{"formula": "amorphous InGaZnO4 with 6.9 OH per nm²", "case": "band of the bend of OH bonded to Ga and In (one mode per cell) at the reacting site after the step O-H* + Si2Cl6 → O-Si(SiCl3)Cl2* + HCl (SiCl3 = trichlorosilyl), 1.2 nm² cell", "xc": "r2SCAN+rVV10", "remark": "not checked against measurements; one small patch, and a learned potential made the glass; the product may have lower forms", "infrared intensity I⊥ (per cell, field perpendicular to the surface plane) [km/mol]": 1.1}
{"formula": "GaN(101̄0) with 1 ML NH₂ atop surface Ga and 1 ML H atop surface N (one per site)", "case": "band of the wag of NH2 bonded to Ga (one mode per cell) at the reacting site after the step N-H* + SiMe3(NMe2) → N-SiMe3* + HNMe2, in-plane cell area of 1.0 nm²", "xc": "PBEsol", "remark": "not checked against measurements; another conformer than in r2SCAN+rVV10; the product may have lower forms; rough, from few k-points", "sum of the two in-plane components of the infrared intensity per cell [km/mol]": 130}
{"formula": "α-cristobalite SiO₂(101) surface with 4.9 single silanol groups per nm²", "case": "band of the O-H stretch of hydrogen-bonded OH bonded to Si (mixed with the O-H stretch of weakly hydrogen-bonded OH bonded to Hf and Si; the higher in wavenumber of 2 such; one mode per cell) at the reacting site after the step O-HfCl3* + glycol → O-HfCl2(OCH2CH2OH)* + HCl (earlier: HfCl4 binds at O-H and loses Cl as HCl), in-plane cell area of 1.6 nm²", "xc": "PBEsol", "remark": "not checked against measurements; another conformer than in r2SCAN+rVV10; the product may have lower forms", "infrared intensity I⊥ (per cell, field perpendicular to the surface plane) [km/mol]": 280}
{"formula": "Al₂O₃(0001) (α phase, bare surface)", "case": "band of the Si-O stretch of O bonded to three Al and Si (mixed with the symmetric Al-O stretch of O bonded to three Al and Si; one mode per cell) at the reacting site after the step SiMe3(NMe2) → SiMe3* + NMe2*, in-plane cell area of 1.4 nm²", "xc": "rev-vdW-DF2", "remark": "not checked against measurements; other bonds also changed, which the equation doesn't show; the product may have lower forms; less sure, as it couples to atoms that were held", "infrared intensity I⊥ (per cell, field perpendicular to the surface plane) [km/mol]": 110}
{"formula": "H-passivated Si(100)-2×1 surface made up of H–Si–Si–H dimers", "case": "band of the Si-Cl stretch of Cl bonded to Si (one mode per cell) at the reacting site after the step Si-H* + HfCl4 → Si-Cl* + HfHCl3, in-plane cell area of 1.2 nm²", "xc": "PBEsol", "remark": "not checked against measurements; the product may have lower forms; rough, from few k-points", "sum of the two in-plane components of the infrared intensity per cell [km/mol]": 16}
{"formula": "β-Si3N4(0001) with 6.0 NH2 and 6.0 NH per nm²", "case": "band of the twist of NH2 bonded to Hf and Si (mixed with the rock of NH2 bonded to Hf and Si; the lower in wavenumber of 2 such; one mode per cell) at the reacting site before the step N-HfCl(NH2)2* + NH3 → N-Hf(NH2)3* + HCl (earlier: HfCl4 binds at N-H and loses Cl as HCl, then NH3 replaces the grafted group's Cl with NH2, releasing HCl (twice)), 1.5 nm² cell", "xc": "r2SCAN+rVV10", "remark": "not checked against measurements", "infrared intensity I⊥ (per cell, field perpendicular to the surface plane) [km/mol]": 0.1}
{"formula": "hydroxylated (1̄11) face of monoclinic-phase HfO₂ with singly coordinated OH at 2.3 nm⁻² and bridging OH at 2.3 nm⁻²", "case": "band of the Ti-Cl stretch of Cl bonded to Ti (mixed with the antisymmetric Hf-O stretch of O bonded to three Hf and Ti; antisymmetric Hf-O stretch of OH bonded to two Hf; one mode per cell) at the reacting site after the step O-H* + TiCl4 → O-TiCl3* + HCl, in-plane cell area of 1.3 nm²", "xc": "PBEsol", "remark": "not checked against measurements; the product may have lower forms; less sure, as it couples to atoms that were held; rough, from few k-points", "sum of the two in-plane components of the infrared intensity per cell [km/mol]": 62}
{"formula": "Ir(111), with a quarter layer of O in fcc hollows (2×2)", "case": "band of the C-H stretch of CH bonded to two C, Ir and Pt (mixed with the symmetric C-H stretch of CH3 bonded to Pt; one mode per cell) at the reacting site after the step Pt(MeCp)Me3 → C9H15Pt* + H* (Pt(MeCp)Me3 dissociates at a C-H bond of the ring's methyl), 1.0 nm² cell", "xc": "r2SCAN+rVV10", "remark": "not checked against measurements; the product may have lower forms", "infrared intensity I⊥ (per cell, field perpendicular to the surface plane) [km/mol]": 3.5}